{"formula": "rhombohedral V2MoCr2", "sg": "R-3m", "xc": "r²SCAN", "reflectance (450 nm) [%]": 58, "reflectance (550 nm) [%]": 61, "reflectance (633 nm) [%]": 60, "reflectance (650 nm) [%]": 60}
{"formula": "cubic TaWMn4", "sg": "F-43m", "xc": "r²SCAN", "reflectance (450 nm) [%]": 57, "reflectance (550 nm) [%]": 61, "reflectance (633 nm) [%]": 62, "reflectance (650 nm) [%]": 62}
{"formula": "trigonal Ti3NbIn2C2", "sg": "P3m1", "xc": "r²SCAN", "reflectance (450 nm) [%]": 49, "reflectance (550 nm) [%]": 50, "reflectance (633 nm) [%]": 49, "reflectance (650 nm) [%]": 49}
{"formula": "monoclinic Pd3ZnB", "sg": "Cc", "xc": "r²SCAN", "reflectance (450 nm) [%]": 47, "reflectance (550 nm) [%]": 49, "reflectance (633 nm) [%]": 50, "reflectance (650 nm) [%]": 51}
{"formula": "cubic BiCu3O4", "sg": "Pm-3n", "xc": "r²SCAN+U", "reflectance (450 nm) [%]": 28, "reflectance (550 nm) [%]": 23, "reflectance (633 nm) [%]": 19, "reflectance (650 nm) [%]": 19}
{"formula": "rhombohedral La4N3S", "sg": "R-3m", "xc": "r²SCAN", "reflectance (450 nm) [%]": 25, "reflectance (550 nm) [%]": 21, "reflectance (633 nm) [%]": 14, "reflectance (650 nm) [%]": 13}
{"formula": "tetragonal Ca2YInO", "sg": "P4/mmm", "xc": "r²SCAN", "reflectance (450 nm) [%]": 48, "reflectance (550 nm) [%]": 46, "reflectance (633 nm) [%]": 45, "reflectance (650 nm) [%]": 45}
{"formula": "monoclinic CaMg3Au", "sg": "P21/m", "xc": "r²SCAN", "reflectance (450 nm) [%]": 71, "reflectance (550 nm) [%]": 73, "reflectance (633 nm) [%]": 74, "reflectance (650 nm) [%]": 74}
{"formula": "Mg6GaSn", "sg": "P4/mmm", "xc": "r²SCAN", "reflectance (450 nm) [%]": 76, "reflectance (550 nm) [%]": 78, "reflectance (633 nm) [%]": 77, "reflectance (650 nm) [%]": 75}
{"formula": "orthorhombic BaAg2GaSe4", "sg": "I222", "xc": "r²SCAN+rVV10", "reflectance (450 nm) [%]": 26, "reflectance (550 nm) [%]": 19, "reflectance (633 nm) [%]": 18, "reflectance (650 nm) [%]": 18}
{"formula": "monoclinic Ca2Ni2Zn3", "sg": "C2/m", "xc": "r²SCAN", "reflectance (450 nm) [%]": 49, "reflectance (550 nm) [%]": 53, "reflectance (633 nm) [%]": 58, "reflectance (650 nm) [%]": 59}
{"formula": "orthorhombic CaLa2Zn8", "sg": "Immm", "xc": "r²SCAN", "reflectance (450 nm) [%]": 57, "reflectance (550 nm) [%]": 61, "reflectance (633 nm) [%]": 62, "reflectance (650 nm) [%]": 63}